Computed values

Task: estimate the r2SCAN result for SrAu (Cmcm).
Answer: stiffness coefficient c44 23.2 GPa, stiffness coefficient c55 22.3 GPa and stiffness coefficient c66 18.4 GPa

Q: What does r2SCAN give for Mn2Ni9Al (P4/mmm)?
A: The stiffness coefficient c11 is 266 GPa, the stiffness coefficient c12 is 150 GPa, the stiffness coefficient c13 is 156 GPa, the stiffness coefficient c33 is 262 GPa, the stiffness coefficient c44 is 145 GPa and the stiffness coefficient c66 is 144 GPa.

Task: estimate the r2SCAN result for Au3Sn4 (C2/m).
Answer: stiffness coefficient c44 16.1 GPa, stiffness coefficient c55 15.2 GPa, stiffness coefficient c66 13.7 GPa, stiffness coefficient c15 3.5 GPa, stiffness coefficient c25 -2.7 GPa and stiffness coefficient c35 0.8 GPa

Q: What does r2SCAN give for Y6AgS4 (Cmcm)?
A: The stiffness coefficient c44 is 34.5 GPa, the stiffness coefficient c55 is 46.0 GPa and the stiffness coefficient c66 is 66.6 GPa.

Q: What does r2SCAN give for Ba3Al2Si4 (C2/m)?
A: The stiffness coefficient c46 is -6.9 GPa.

Q: What does r2SCAN give for MgCu2Au (Pmmn)?
A: The stiffness coefficient c44 is 40.8 GPa, the stiffness coefficient c55 is 16.5 GPa and the stiffness coefficient c66 is 32.9 GPa.

Task: estimate the r2SCAN result for CaNiRuP2 (I-4m2).
Answer: stiffness coefficient c11 242 GPa, stiffness coefficient c12 79.0 GPa, stiffness coefficient c13 64.6 GPa, stiffness coefficient c33 138 GPa, stiffness coefficient c44 84.0 GPa and stiffness coefficient c66 75.5 GPa

Q: What does r2SCAN give for calcium pyroarsenate (P-1)?
A: The stiffness coefficient c45 is -2.0 GPa, the stiffness coefficient c46 is -6.0 GPa and the stiffness coefficient c56 is -0.5 GPa.

Q: What does r2SCAN give for Li2IrSi3 (P6_3/mmc)?
A: The stiffness coefficient c11 is 206 GPa, the stiffness coefficient c12 is 70.5 GPa, the stiffness coefficient c13 is 63.8 GPa, the stiffness coefficient c33 is 318 GPa and the stiffness coefficient c44 is 74.8 GPa.

Q: What does r2SCAN give for YZn10Ga2 (Fmmm)?
A: The stiffness coefficient c11 is 111 GPa, the stiffness coefficient c12 is 65.6 GPa, the stiffness coefficient c13 is 57.8 GPa, the stiffness coefficient c22 is 156 GPa, the stiffness coefficient c23 is 63.3 GPa and the stiffness coefficient c33 is 153 GPa.

Q: What does r2SCAN give for CuMg2Nb2O8 (C2/c) (remark: elastically unstable)?
A: The stiffness coefficient c44 is 11.6 GPa, the stiffness coefficient c55 is 62.6 GPa, the stiffness coefficient c66 is -20.7 GPa, the stiffness coefficient c15 is 23.8 GPa, the stiffness coefficient c25 is 6.6 GPa and the stiffness coefficient c35 is 37.9 GPa.

Q: What does r2SCAN give for Y6Pt2C (P2_1/c)?
A: The stiffness coefficient c44 is 35.0 GPa, the stiffness coefficient c55 is 21.9 GPa, the stiffness coefficient c66 is 29.9 GPa, the stiffness coefficient c15 is -4.0 GPa, the stiffness coefficient c25 is -2.2 GPa and the stiffness coefficient c35 is -5.7 GPa.

Q: What does r2SCAN give for LaY3S4 (Pm-3m)?
A: The stiffness coefficient c11 is 228 GPa, the stiffness coefficient c12 is 27.9 GPa and the stiffness coefficient c44 is 24.4 GPa.

Task: estimate the r2SCAN+rVV10 result for NiN2S2 (C2/m) (remark: elastically unstable).
Answer: stiffness coefficient c46 3.4 GPa

Task: estimate the r2SCAN result for Sr2Cu(PO4)2 (C2/m).
Answer: stiffness coefficient c46 4.2 GPa

Task: estimate the r2SCAN result for CuMg2Ta2O8 (C2/c) (remark: elastically unstable).
Answer: stiffness coefficient c46 64.0 GPa

Task: estimate the r2SCAN result for La2Ni2Al3 (C2/m).
Answer: stiffness coefficient c46 -0.7 GPa

Task: estimate the r2SCAN result for NaBaPdH3 (P6_3/mmc).
Answer: stiffness coefficient c11 75.6 GPa, stiffness coefficient c12 25.2 GPa, stiffness coefficient c13 15.2 GPa, stiffness coefficient c33 81.8 GPa and stiffness coefficient c44 4.2 GPa

Q: What does r2SCAN give for MoMn4Al (F-43m)?
A: The stiffness coefficient c11 is 186 GPa, the stiffness coefficient c12 is 45.7 GPa and the stiffness coefficient c44 is 83.6 GPa.

Q: What does r2SCAN+rVV10 give for CaSb2F8 (C2/m)?
A: The stiffness coefficient c11 is 50.4 GPa, the stiffness coefficient c12 is 13.0 GPa, the stiffness coefficient c13 is 28.8 GPa, the stiffness coefficient c22 is 95.0 GPa, the stiffness coefficient c23 is 18.6 GPa and the stiffness coefficient c33 is 43.7 GPa.

Task: estimate the r2SCAN+rVV10 result for BaAg2GeSeS3 (P1).
Answer: stiffness coefficient c24 -5.5 GPa, stiffness coefficient c25 5.5 GPa, stiffness coefficient c26 -8.3 GPa, stiffness coefficient c34 -7.1 GPa, stiffness coefficient c35 9.0 GPa and stiffness coefficient c36 -3.5 GPa

Q: What does r2SCAN+rVV10 give for BP4S3Br3 (P21/m)?
A: The stiffness coefficient c11 is 20.1 GPa, the stiffness coefficient c12 is 5.4 GPa, the stiffness coefficient c13 is 7.0 GPa, the stiffness coefficient c22 is 23.2 GPa, the stiffness coefficient c23 is 6.4 GPa and the stiffness coefficient c33 is 37.5 GPa.

Q: What does r2SCAN give for SrMgIn (P-62m)?
A: The stiffness coefficient c11 is 49.9 GPa, the stiffness coefficient c12 is 18.3 GPa, the stiffness coefficient c13 is 31.3 GPa, the stiffness coefficient c33 is 38.7 GPa and the stiffness coefficient c44 is 32.5 GPa.

Task: estimate the r2SCAN+rVV10 result for PtN2S2 (C2/m) (remark: elastically unstable).
Answer: stiffness coefficient c11 110 GPa, stiffness coefficient c12 32.9 GPa, stiffness coefficient c13 6.2 GPa, stiffness coefficient c22 109 GPa, stiffness coefficient c23 6.4 GPa and stiffness coefficient c33 15.2 GPa

Task: estimate the r2SCAN result for Ti2Co3Zn (P4/mmm).
Answer: stiffness coefficient c11 255 GPa, stiffness coefficient c12 126 GPa, stiffness coefficient c13 99.9 GPa, stiffness coefficient c33 259 GPa, stiffness coefficient c44 86.2 GPa and stiffness coefficient c66 128 GPa

Q: What does r2SCAN give for W2B3 (Imm2)?
A: The stiffness coefficient c44 is 224 GPa, the stiffness coefficient c55 is 255 GPa and the stiffness coefficient c66 is 277 GPa.

Q: What does r2SCAN+U give for CaV4O9 (P4/n)?
A: The stiffness coefficient c16 is -24.7 GPa.

Task: estimate the r2SCAN+rVV10 result for Sr2SnGeSe4 (P2/m).
Answer: stiffness coefficient c11 89.0 GPa, stiffness coefficient c12 25.5 GPa, stiffness coefficient c13 39.9 GPa, stiffness coefficient c22 88.3 GPa, stiffness coefficient c23 39.8 GPa and stiffness coefficient c33 82.0 GPa

Task: estimate the r2SCAN result for SnOF2 (P2_1).
Answer: stiffness coefficient c11 122 GPa, stiffness coefficient c12 54.3 GPa, stiffness coefficient c13 68.7 GPa, stiffness coefficient c22 173 GPa, stiffness coefficient c23 64.2 GPa and stiffness coefficient c33 156 GPa

Q: What does r2SCAN give for Y4Ge7 (C2221)?
A: The stiffness coefficient c44 is 46.1 GPa, the stiffness coefficient c55 is 38.7 GPa and the stiffness coefficient c66 is 47.3 GPa.

Q: What does r2SCAN+rVV10 give for Ir3Te8 (R-3)?
A: The stiffness coefficient c15 is -1.9 GPa.

Q: What does r2SCAN give for HfTiC (Pmmn)?
A: The stiffness coefficient c44 is 86.1 GPa, the stiffness coefficient c55 is 79.3 GPa and the stiffness coefficient c66 is 123 GPa.